PBEsol gives the band of the symmetric C-H stretch of CH3 bonded to Si (2 modes per cell) at the reacting site after the step O-H* + SiMe2(NMe2)2 → O-SiMe2(NMe2)* + HNMe2 on hydroxylated α-Al2O3(0001) slab bearing 15.3 bridging OH per square nanometer of surface (A_cell = 1.4 nm²) (remark: such values missed their lab check in r2SCAN+rVV10; the product may have lower forms) an intensity-weighted harmonic frequency ΣI_iω_i/ΣI_i of 2940 cm^-1.